Computed values

An O atom (bonded to 1 In, 1 Ga and 1 Zn; 2.81 Å from the defect) at an O vacancy holding one H (charge +1; as H on metal; the missing O was bonded to 2 In and 1 Zn; nearest metals In at 2.1 Å, In at 2.1 Å, Zn at 2.7 Å, Zn at 3.6 Å and Zn at 3.6 Å) in low-density a-InGaZnO₄ model with ρ = 5.53 g·cm⁻³ was studied in r2SCAN (remark: not checked against measurements; a learned potential made the glass; without the cell's charged background, about 0.2 eV higher per unit of positive charge; with the core hole its sign may differ), where its initial-state O 1s binding energy relative to the average for oxygen in the defect-free film equals -0.01 eV and its initial-state chemical shift of the O 1s XPS binding energy from the same atom's defect-free value equals 0.25 eV.